RPBE//r2SCAN+rVV10 predicts that the etch step (*O)3Si(OCH3) + HF(g) + H2O(g) → (*O)2SiF(OCH3) + *OH + H2O(g) (HF breaking the Si-O back bond, with H2O as the proton's relay) on α-cristobalite SiO2(101) with 4.9 single silanols per nm² (1.63 nm² cell) (remark: not checked against measurements; a better way to the gas may need less; the product is barely a minimum) has an E_des of the gaseous product of 0.15 eV.